1. bare TiN (100) substrate, surface Ti atom (bonded to 5 N, and to Cl of the adsorbate; 0.1 Å above the adsorbate-free surface's top heavy atom) beside the adsorbed product of the step HfCl4 → HfCl3* + Cl*, θ = 0.86 nm⁻²: r2SCAN+rVV10 (remark: the program warned about the relaxation's electronic state; the product may have lower forms) shortest bond length Ti-N 2.06 Å, longest bond length Ti-N 2.20 Å, bond length Ti-Cl (to the adsorbate) 2.35 Å